Compound, Space group, Case, Theory, Density of states within about 0.2 eV of the Fermi energy [states/eV per atom], ΔE vs. the undeformed cell [meV/atom], Direction-averaged in-plane stress σip (positive for tension) [GPa]
δ′-dititanium nitride, I41/amd, -0.8% biaxial strain in the (001) plane, DFT (PBE), 0.426, 2.394, -3.744